Computed values

[r2SCAN] Ca2ZnAsP in P21/m: shear modulus = 28.2 GPa, Young's modulus (Y) = 72.6 GPa, Poisson ratio = 0.28, ρ_calc = 3.62 g/cc, B = 56.0 GPa, universal anisotropy index A^U = 0.67
[r2SCAN] Ag9Ca2Y in R-3m: plasma frequency = 4.56 eV, Fermi velocity vF (rms) = 5.72 ×10⁵ m/s, resistivity–mean free path product (ρλ) = 14.9 ×10⁻¹⁶ Ω m², ħω_p,min = 4.13 eV, ħω_p (max) = 5.33 eV, resistivity–mean free path product along the best axis = 11.4 ×10⁻¹⁶ Ω m²
[r2SCAN] Fe4ScTi in F-43m: second-order elastic constant C11 = 223 GPa, second-order elastic constant C12 = 87.3 GPa, second-order elastic constant C44 = 93.1 GPa
[r2SCAN] AuGe2Zr2 in P4/mbm: lightness in the CIE L*a*b* color space = 75, redness (a*) = 2, CIE 1976 b* coordinate = -3, CIELAB chroma C* = 3
[r2SCAN] Ti3Ta3Ir2 in R32: density of states at the Fermi level = 0.61 per eV per atom
[r2SCAN] NiPdY4 in C2/c: Y 4d PDOS at EF (states/eV/Y atom) = 1.18, Ni 3d PDOS at EF (states/eV/Ni atom) = 0.29, Pd 4d PDOS at EF (states/eV/Pd atom) = 0.18
[r2SCAN+U+rVV10] Mn(H2PO4)2·4H2O in P-1: Vzz(Mn) = 1.31 ×10²¹ V/m², ηQ(Mn) = 0.58, magnitude of the Mn quadrupole coupling constant = 10.4 MHz, Mn NQR frequency ν_NQR (highest line) = 2.96 MHz
[r2SCAN] V2Mo3Al in C2/m: ρλ product along the least favorable axis = 19.8 ×10⁻¹⁶ Ω m²
[r2SCAN+rVV10] lanthanum fluoride selenide in P63/mmc: atomic volume = 25.1 Å3/atom
[r2SCAN] NiIrGe2 in Pmc21: absorption cross section per unit volume of a small sphere in water from 400 to 700 nm = 12 μm²/μm³, absorption cross section per unit volume of a small sphere in water from 700 to 1350 nm = 3.9 μm²/μm³
[r2SCAN+rVV10 shifted to the HSE06 gap] Rb3Te6U2Y in C2/m: calculated absorption onset energy minus bandgap = 0.02 eV, lowest photon energy with direct absorption coefficient α_dir ≥ 10 μm⁻¹ = 1.53 eV, coefficient of direct absorption for 589 nm light = 4.5 per μm, ideal solar cell efficiency for a 0.5 μm thick absorber with direct absorption only = 31.3 %
[r2SCAN] Cu2HfSSe2 in C2/m: shear modulus = 26.0 GPa, Young's modulus (Y) = 67.7 GPa, Poisson ratio = 0.30, ρ_calc = 6.79 g/cc, B = 52.5 GPa, universal anisotropy index A^U = 0.77